hydrolysis of the In–As bond in the InAs cluster model In(OH)2(H2O)-AsH2 by H2O in aqueous solution, 1 extra explicit H2O, pure water with no added etchant, hydrolytic mechanism; LC-ωPBE-D3(BJ)/SMD//B3LYP-D4 (remark: this method missed its lab check; includes the metal's uptake of water; the metal may hold too few waters); reactant-complex free energy at 25 °C, referenced to the free reactants 2.2 kJ mol⁻¹; free energy of the first TS referenced to the isolated reactants, 3 H transferred, T = 25 °C 87.2 kJ mol⁻¹; Gibbs free energy of the intermediate (bond intact, no new ligand other than water on the metal) relative to the separated reactants at 25 °C 40.9 kJ mol⁻¹; Gibbs free energy of TS2 (In–As bond cleavage) relative to the separated reactants at 25 °C 55.6 kJ mol⁻¹
the aqueous cleavage of the Si-Si bond of SiH(NH2)2-SiH3 (a cluster model of silicon-rich nitride) by F⁻, 3 further explicit waters, etchant at 1 mol/L, associative path; DLPNO-CCSD(T)/CBS//B3LYP-D4 plus ωB97M-V/SMD solvation (remark: this method missed its lab check); reactant-complex free energy at 25 °C, referenced to the free reactants 39.9 kJ mol⁻¹; activation free energy from the separated reactants to the first transition state (Si–F bond formation) at 25 °C 48.2 kJ mol⁻¹; Gibbs free energy of the first intermediate (adduct) relative to the separated reactants at 25 °C 37.1 kJ mol⁻¹; G(TS2) − G(separated reactants) for the Si–Si bond-breaking step at 25 °C 61.5 kJ mol⁻¹; relative free energy of the bond-cleaved second intermediate bearing a new group on its center (25 °C, sum of isolated reactants set to zero) 41.0 kJ mol⁻¹; Gibbs free energy of TS3 (H transfer) relative to the separated reactants at 25 °C 66.5 kJ mol⁻¹